DFT results

Compound & Case & Theory & Remark & Result \\
\hline
the reaction Al(CH3)2* + CuCl* → Al(CH3)2Cl* + Cu* on Al/Cu-terminated η2-CuAl(001) (axes b < c < a) & - & rev-vdW-DF2 & this method puts whole depositions too far uphill & reaction energy with each species adsorbed separately 0.05 eV \\
AlH$_{2}$I(a) → AlHI(a) + H(a) on the Al-terminated (10$\bar{1}$1) face of Ni$_{2}$Al$_{3}$ & - & optB88-vdW//rev-vdW-DF2 & this method puts whole depositions too far uphill & reaction energy with each species adsorbed separately 0.13 eV \\
surface step Al(CH$_{3}$)$_{2}$Cl* + ZrCl$_{4}$* → Al(CH$_{3}$)$_{2}$Cl$_{2}$* + ZrCl$_{3}$* at the Al-terminated (110) facet of D0_23-type ZrAl$_{3}$ & - & r2SCAN+rVV10//rev-vdW-DF2 & this method puts whole depositions too far uphill & reaction energy with each species adsorbed separately 1.03 eV \\
decomposition of surface-bound CH$_{3}$CH$_{2}$OH to surface-bound CH$_{3}$CH$_{2}$O and H on Rh(111) with 3.0 coadsorbed PF$_{3}$ per nm² & supercell area of 1.01 nm² & rev-vdW-DF2 & not checked against measurements & reaction energy with each species adsorbed separately -0.19 eV \\
a-SiO$_{2}$ at a surface coverage of 4.1 OH/nm² & reaction O-H* + O-Mg(EtCp)* → (O)2Mg* + EtCpH (later ligand exchange; following O-H* + Mg(EtCp)2 → O-Mg(EtCp)* + EtCpH; the grafted Mg is bonded to one O and one OH of the surface), cell area 1.45 nm² & HSE06-D3(BJ)//r2SCAN+rVV10 with a ωB97M-V cluster correction & not checked against measurements; one patch of a glass that a learned potential made & reaction energy to the separated products 2.14 eV; reaction energy excluding product desorption 0.08 eV; gaseous product desorption energy 2.06 eV \\
CH$_{2}$CC* → CHCC* + H* step on a θ-CuAl$_{2}$(101) slab with mixed Al/Cu termination & - & rev-vdW-DF2 & not checked against measurements; the surface itself rearranges & reaction energy with each species adsorbed separately 0.39 eV \\
HCOOH(ads) → HCO(ads) + OH(ads) on Cl-covered Mo(321), initial Cl coverage 7.2 atoms nm⁻² & supercell area of 1.11 nm² & rev-vdW-DF2 & not checked against measurements; the layer rearranges into a higher form than its reference, and a lower one may exist & reaction energy with each species adsorbed separately -1.54 eV \\
the reaction Al(N(CH3)2)* + H* → Al* + HN(CH3)2* on Al-terminated NiAl(100) & - & RPBE//rev-vdW-DF2 & this method puts whole depositions too far uphill & reaction energy with each species adsorbed separately -0.02 eV \\
NH$_{3}$* → NH$_{2}$* + H* on Ir(211) precovered with 1.6 hfac nm⁻² & 1.82 nm² cell, hfac: hexafluoroacetylacetonate & r2SCAN+rVV10//rev-vdW-DF2 & not checked against measurements & reaction energy with each species adsorbed separately -0.38 eV \\